At the harmonic transition-state theory on r2SCAN+rVV10//rev-vdW-DF2 level, the dissociation of adsorbed SiH2N(CH3)2 into adsorbed SiHN(CH3)2 and H on Mo(111) (remark: the same calculation in rev-vdW-DF2 missed its lab check on barriers) shows a log10 of the forward rate constant in s⁻¹ (200 °C) of 10.8, a log10 of the forward rate constant in s⁻¹ (300 °C) of 11.3, a log10 of the forward rate constant in s⁻¹ (400 °C) of 11.6 and a log10 of the backward rate constant in s⁻¹ (300 °C, per site at unit coverages) of 8.8. According to harmonic transition-state theory on RPBE//rev-vdW-DF2, the dissociation of adsorbed Co(C2H5)Cl into adsorbed Co(C2H4)Cl and H on Co(0001) has a log10 of the forward rate constant in s⁻¹ (200 °C) of 4.9, a log10 of the forward rate constant in s⁻¹ (300 °C) of 6.2, a log10 of the forward rate constant in s⁻¹ (400 °C) of 7.1 and a log10 of the backward rate constant in s⁻¹ (300 °C, per site at unit coverages) of 5.4. At the harmonic transition-state theory on optB88-vdW//rev-vdW-DF2 level, the reaction CH3CHCH* → CH3CCH* + H* on N-terminated ε-TaN(10-11) (remark: the same calculation in rev-vdW-DF2 missed its lab check on barriers) shows a log10 of the forward rate constant in s⁻¹ (200 °C) of 10.3, a log10 of the forward rate constant in s⁻¹ (300 °C) of 11.0, a log10 of the forward rate constant in s⁻¹ (400 °C) of 11.4 and a log10 of the backward rate constant in s⁻¹ (300 °C, per site at unit coverages) of 2.3. According to harmonic transition-state theory on RPBE//rev-vdW-DF2, the surface reaction CH3CHCHC* → CH2CHCHC* + H* on the Al-terminated γ-TiAl(110) surface has a log10 of the forward rate constant in s⁻¹ (200 °C) of -1.4, a log10 of the forward rate constant in s⁻¹ (300 °C) of 1.0, a log10 of the forward rate constant in s⁻¹ (400 °C) of 2.7 and a log10 of the backward rate constant in s⁻¹ (300 °C, per site at unit coverages) of 1.9. At the harmonic transition-state theory on rev-vdW-DF2 level, the dissociation of adsorbed cyclo[C(CH2CH3)(SiH2)CHCHCHCH] into adsorbed EtCp and SiH2 on the Si-terminated IrSi(011) surface (lattice parameters b < a < c) (remark: this method missed its lab check on barriers) shows a log10 of the forward rate constant in s⁻¹ (200 °C) of 2.8, a log10 of the forward rate constant in s⁻¹ (300 °C) of 4.7, a log10 of the forward rate constant in s⁻¹ (400 °C) of 6.1 and a log10 of the backward rate constant in s⁻¹ (300 °C, per site at unit coverages) of 4.4. According to harmonic transition-state theory on RPBE//rev-vdW-DF2, the reaction HCOOH* → COOH* + H* on Rh(111) (remark: the saddle is mainly another motion than the bond's breaking) has a log10 of the forward rate constant in s⁻¹ (200 °C) of 6.5, a log10 of the forward rate constant in s⁻¹ (300 °C) of 7.6, a log10 of the forward rate constant in s⁻¹ (400 °C) of 8.3, a log10 of the backward rate constant in s⁻¹ (300 °C, per site at unit coverages) of 3.7 and a log10 of the reaction probability per collision from the gas (300 °C) of -8.4. At the harmonic transition-state theory on r2SCAN+rVV10//rev-vdW-DF2 level, CH3C(CH2)(CH3)N* → CH3C(CH3)N* + CH2* on W(110) (remark: the same calculation in rev-vdW-DF2 missed its lab check on barriers) shows a log10 of the forward rate constant in s⁻¹ (200 °C) of 8.4, a log10 of the forward rate constant in s⁻¹ (300 °C) of 9.3, a log10 of the forward rate constant in s⁻¹ (400 °C) of 9.9 and a log10 of the backward rate constant in s⁻¹ (300 °C, per site at unit coverages) of 3.6. At the harmonic transition-state theory on r2SCAN+rVV10//rev-vdW-DF2 level, CCCCC* → CCC* + C2* on Ir(111) (remark: the same calculation in rev-vdW-DF2 missed its lab check on barriers) shows a log10 of the forward rate constant in s⁻¹ (200 °C) of -3.5, a log10 of the forward rate constant in s⁻¹ (300 °C) of -0.7, a log10 of the forward rate constant in s⁻¹ (400 °C) of 1.3 and a log10 of the backward rate constant in s⁻¹ (300 °C, per site at unit coverages) of 0.4. According to harmonic transition-state theory on r2SCAN+rVV10//rev-vdW-DF2, the dissociation of adsorbed RuO(CH2CHCHCH2) into adsorbed Ru(CH2CHCHCH2) and O on Ru(10-15) (remark: the same calculation in rev-vdW-DF2 missed its lab check on barriers; a bond is so stretched that an adsorbate may be little more than its pieces) has a log10 of the forward rate constant in s⁻¹ (200 °C) of 9.6, a log10 of the forward rate constant in s⁻¹ (300 °C) of 10.1 and a log10 of the forward rate constant in s⁻¹ (400 °C) of 10.5. At the harmonic transition-state theory on RPBE//rev-vdW-DF2 level, the reaction Ti(CH3C(CH3)O)* → Ti* + CH3C(CH3)O* on Si-terminated C54-TiSi2(111) (remark: the barrier may be too low, as DFT didn't follow the whole path) shows a log10 of the forward rate constant in s⁻¹ (200 °C) of -4.7, a log10 of the forward rate constant in s⁻¹ (300 °C) of -1.7, a log10 of the forward rate constant in s⁻¹ (400 °C) of 0.3 and a log10 of the backward rate constant in s⁻¹ (300 °C, per site at unit coverages) of 8.6. According to harmonic transition-state theory on rev-vdW-DF2, the surface dissociation step NHNH(ad) → 2 NH(ad) on copper(111) (remark: this method missed its lab check on barriers) has a log10 of the forward rate constant in s⁻¹ (200 °C) of 5.6, a log10 of the forward rate constant in s⁻¹ (300 °C) of 6.8, a log10 of the forward rate constant in s⁻¹ (400 °C) of 7.7, a log10 of the backward rate constant in s⁻¹ (300 °C, per site at unit coverages) of -1.0 and a log10 of the reaction probability per collision from the gas (300 °C) of -1.9. According to harmonic transition-state theory on RPBE//rev-vdW-DF2, the surface reaction NH2N(ads) → NH2(ads) + N(ads) on the Mo/N termination of β-Mo2N(001) has a log10 of the forward rate constant in s⁻¹ (200 °C) of 11.6, a log10 of the forward rate constant in s⁻¹ (300 °C) of 11.9, a log10 of the forward rate constant in s⁻¹ (400 °C) of 12.1 and a log10 of the backward rate constant in s⁻¹ (300 °C, per site at unit coverages) of -4.3. At the harmonic transition-state theory on r2SCAN+rVV10//rev-vdW-DF2 level, loss of one F atom from adsorbed SiF3I to the surface, forming SiF2I* and F*, on Si-terminated Mo3Si(110) (remark: the same calculation in rev-vdW-DF2 missed its lab check on barriers; DFT didn't follow the whole path) shows a log10 of the forward rate constant in s⁻¹ (200 °C) of 3.0, a log10 of the forward rate constant in s⁻¹ (300 °C) of 4.6, a log10 of the forward rate constant in s⁻¹ (400 °C) of 5.7, a log10 of the backward rate constant in s⁻¹ (300 °C, per site at unit coverages) of -2.4 and a log10 of the reaction probability per collision from the gas (300 °C) of -7.3. At the harmonic transition-state theory on RPBE//rev-vdW-DF2 level, the reaction CH2NH* → CH2* + NH* on Ni-terminated δ-Ni2Si(100) (axes b < a < c) shows a log10 of the forward rate constant in s⁻¹ (200 °C) of -1.4, a log10 of the forward rate constant in s⁻¹ (300 °C) of 1.2, a log10 of the forward rate constant in s⁻¹ (400 °C) of 3.0, a log10 of the backward rate constant in s⁻¹ (300 °C, per site at unit coverages) of 2.6 and a log10 of the reaction probability per collision from the gas (300 °C) of -10.0. According to harmonic transition-state theory on rev-vdW-DF2, the reaction Ru(chd)(CO)3* → Ru(cyclo[CH2CHCHCHCHCH])(CO)3* + H* on Al-terminated RuAl(100) (chd: 1,3-cyclohexadiene) (remark: this method missed its lab check on barriers; an adsorbed state has a lower form, perhaps behind a barrier; the barrier may be too low, as DFT didn't follow the whole path) has a log10 of the forward rate constant in s⁻¹ (200 °C) of 8.2, a log10 of the forward rate constant in s⁻¹ (300 °C) of 9.3 and a log10 of the forward rate constant in s⁻¹ (400 °C) of 10.1. According to harmonic transition-state theory on optB88-vdW//rev-vdW-DF2, the elementary step SiH2Cl2* → SiHCl2* + H* at the Ni/Si-terminated (111) surface of NiSi (remark: the same calculation in rev-vdW-DF2 missed its lab check on barriers) has a log10 of the forward rate constant in s⁻¹ (200 °C) of 8.9, a log10 of the forward rate constant in s⁻¹ (300 °C) of 9.3, a log10 of the forward rate constant in s⁻¹ (400 °C) of 9.7, a log10 of the backward rate constant in s⁻¹ (300 °C, per site at unit coverages) of -0.8 and a log10 of the reaction probability per collision from the gas (300 °C) of -2.4. According to harmonic transition-state theory on optB88-vdW//rev-vdW-DF2, the surface step Al(CH3)2* + TiCl4* → Al(CH3)2Cl* + TiCl3* on the aluminum-terminated (110) face of Al3Ti (remark: the same calculation in rev-vdW-DF2 missed its lab check on barriers; further bonds break past the saddle) has a log10 of the forward rate constant in s⁻¹ (200 °C, per site at unit coverages) of 7.3, a log10 of the forward rate constant in s⁻¹ (300 °C, per site at unit coverages) of 8.2 and a log10 of the forward rate constant in s⁻¹ (400 °C, per site at unit coverages) of 8.9. At the harmonic transition-state theory on RPBE//rev-vdW-DF2 level, the reaction Al(EtCp)(CH3)* → Al(EtCp)* + CH3* on Al/Ir-terminated IrAl(110) (remark: close to its periodic image, so may depend on the cell's size; a lower path, on which other bonds change too, may exist; a much lower path may exist) shows a log10 of the forward rate constant in s⁻¹ (200 °C) of -11.4, a log10 of the forward rate constant in s⁻¹ (300 °C) of -7.4, a log10 of the forward rate constant in s⁻¹ (400 °C) of -4.6 and a log10 of the backward rate constant in s⁻¹ (300 °C, per site at unit coverages) of -10.3. At the harmonic transition-state theory on RPBE//rev-vdW-DF2 level, the reaction CHNH* → HCN* + H* on Co/Si-terminated CoSi2(110) shows a log10 of the forward rate constant in s⁻¹ (200 °C) of 0.1, a log10 of the forward rate constant in s⁻¹ (300 °C) of 2.4, a log10 of the forward rate constant in s⁻¹ (400 °C) of 4.1 and a log10 of the backward rate constant in s⁻¹ (300 °C, per site at unit coverages) of 7.7. According to harmonic transition-state theory on RPBE//rev-vdW-DF2, the elementary step HN(CH3)2* → N(CH3)2* + H* on the Si-terminated (011) surface of MnP-type RhSi (axes b < a < c) has a log10 of the forward rate constant in s⁻¹ (200 °C) of 5.4, a log10 of the forward rate constant in s⁻¹ (300 °C) of 6.7, a log10 of the forward rate constant in s⁻¹ (400 °C) of 7.6, a log10 of the backward rate constant in s⁻¹ (300 °C, per site at unit coverages) of 5.9 and a log10 of the reaction probability per collision from the gas (300 °C) of -4.0. According to harmonic transition-state theory on optB88-vdW//rev-vdW-DF2, the formation of Al* and F* from AlF* on an Al3Ta(110) slab with Al termination (remark: the same calculation in rev-vdW-DF2 missed its lab check on barriers) has a log10 of the forward rate constant in s⁻¹ (200 °C) of 11.9, a log10 of the forward rate constant in s⁻¹ (300 °C) of 11.9, a log10 of the forward rate constant in s⁻¹ (400 °C) of 11.9, a log10 of the backward rate constant in s⁻¹ (300 °C, per site at unit coverages) of 10.6 and a log10 of the reaction probability per collision from the gas (300 °C) of 0.0. According to harmonic transition-state theory on r2SCAN+rVV10//rev-vdW-DF2, the reaction SiHCl3* → SiCl3* + H* on Si-terminated PtSi(011) (axes b < a < c) (remark: the same calculation in rev-vdW-DF2 missed its lab check on barriers) has a log10 of the forward rate constant in s⁻¹ (200 °C) of 9.6, a log10 of the forward rate constant in s⁻¹ (300 °C) of 10.0, a log10 of the forward rate constant in s⁻¹ (400 °C) of 10.3, a log10 of the backward rate constant in s⁻¹ (300 °C, per site at unit coverages) of -3.6 and a log10 of the reaction probability per collision from the gas (300 °C) of -2.6. According to harmonic transition-state theory on rev-vdW-DF2, the reaction Ti(N(CH3)2)2(Cp)* → Ti(N(CH3)2)2* + (Cp)* on N/Ti-terminated TiN(100) (remark: this method missed its lab check on barriers; DFT didn't follow the whole path) has a log10 of the forward rate constant in s⁻¹ (200 °C) of 2.5, a log10 of the forward rate constant in s⁻¹ (300 °C) of 4.6, a log10 of the forward rate constant in s⁻¹ (400 °C) of 6.0 and a log10 of the backward rate constant in s⁻¹ (300 °C, per site at unit coverages) of 9.6. According to harmonic transition-state theory on rev-vdW-DF2, the reaction Cu(acac)2* → Cu(acac)* + acac* on Al-terminated θ-CuAl2(001) precovered with 5.5 CH3 per nm² (1.83 nm² cell, acac: acetylacetonate) (remark: this method missed its lab check on clean surfaces' barriers; a bond is so stretched that an adsorbate may be little more than its pieces; the layer rearranges into a higher form than its reference, and a lower one may exist; the saddle has no imaginary mode on a rigid slab; the surface itself rearranges; may be too fast, as any rise to the separated fragments isn't counted) has a log10 of the forward rate constant in s⁻¹ (200 °C) of 7.3, a log10 of the forward rate constant in s⁻¹ (300 °C) of 8.3 and a log10 of the forward rate constant in s⁻¹ (400 °C) of 9.0. At the harmonic transition-state theory on r2SCAN+rVV10//rev-vdW-DF2 level, the reaction CHNH2* → CHNH* + H* on Si-terminated NbSi2(10-12) (remark: the same calculation in rev-vdW-DF2 missed its lab check on barriers; the surface itself rearranges) shows a log10 of the forward rate constant in s⁻¹ (200 °C) of 3.8, a log10 of the forward rate constant in s⁻¹ (300 °C) of 5.5, a log10 of the forward rate constant in s⁻¹ (400 °C) of 6.6 and a log10 of the backward rate constant in s⁻¹ (300 °C, per site at unit coverages) of 1.3. At the harmonic transition-state theory on optB88-vdW//rev-vdW-DF2 level, the reaction Ni(tmeda)Cl2* + Al(N(CH3)2)2* → Ni(tmeda)Cl* + Al(N(CH3)2)2Cl* on Al/Ni-terminated NiAl(110) (tmeda: tetramethylethylenediamine) (remark: the same calculation in rev-vdW-DF2 missed its lab check on barriers; no saddle was found on the path) shows a log10 of the forward rate constant in s⁻¹ (200 °C, per site at unit coverages) of 11.5, a log10 of the forward rate constant in s⁻¹ (300 °C, per site at unit coverages) of 12.0, a log10 of the forward rate constant in s⁻¹ (400 °C, per site at unit coverages) of 12.3 and a log10 of the backward rate constant in s⁻¹ (300 °C, per site at unit coverages) of -1.8. At the harmonic transition-state theory on r2SCAN+rVV10//rev-vdW-DF2 level, the reaction CH3N(C)CH2* → CH3N(C)CH* + H* on Ni(111) (remark: the same calculation in rev-vdW-DF2 missed its lab check on barriers) shows a log10 of the forward rate constant in s⁻¹ (200 °C) of 7.1, a log10 of the forward rate constant in s⁻¹ (300 °C) of 8.3, a log10 of the forward rate constant in s⁻¹ (400 °C) of 9.1 and a log10 of the backward rate constant in s⁻¹ (300 °C, per site at unit coverages) of 7.8. At the harmonic transition-state theory on optB88-vdW//rev-vdW-DF2 level, the reaction SiHF3* → SiHF2* + F* on Ru/Si-terminated CsCl-type RuSi(110) (remark: the same calculation in rev-vdW-DF2 missed its lab check on barriers; a pose with a barely broken bond is lower; the barrier may be too low, as DFT didn't follow the whole path; it probably has a faster way to split; DFT didn't follow the whole path) shows a log10 of the forward rate constant in s⁻¹ (200 °C) of 1.3, a log10 of the forward rate constant in s⁻¹ (300 °C) of 3.1 and a log10 of the forward rate constant in s⁻¹ (400 °C) of 4.3.